Computed values

diamond cubic silicon, vanadium interstitial defect, charge +1, spin 2, about D2d symmetry, nucleus: V with 10 Si at 2.47 to 2.75 Å, part of the defect and with the most spin | DD-PBE0 on HSE06 geometries (remark: transition-metal guests' couplings missed their lab check; the ground state is unsure; the orbital term is left out, and may be large) | isotropic ⁵¹V hyperfine coupling a: -47.1 MHz | axial ⁵¹V hyperfine coupling b (A∥ = a + 2b): -9.60 MHz
α-quartz SiO2 in P3221, vanadium (V, which isn't a vacancy) on Si's site, charge -1, spin 1, about C2 symmetry, nucleus: V with 4 O at 1.86 Å, part of the defect and with the most spin | HSE06 (remark: transition-metal guests' couplings missed their lab check; the orbital term is left out, and may be large) | isotropic ⁵¹V hyperfine coupling a: -126 MHz | axial ⁵¹V hyperfine coupling b (A∥ = a + 2b): 0.96 MHz